gallium(III) antimonide, boron-for-antimony substitution, charge state -2, free-carrier scattering neglected, defect concentration 1 × 10²⁰ cm⁻³ by HSE06 (partly with r2SCAN force constants) + T-matrix and Boltzmann transport (remark: the same calculation in r2SCAN missed its lab check on dopants that give free carriers; the defect's scattering is probably a little low) -> lattice thermal conductivity at 300 K (with only the defect's force-constant change) 31.1 W/(m K)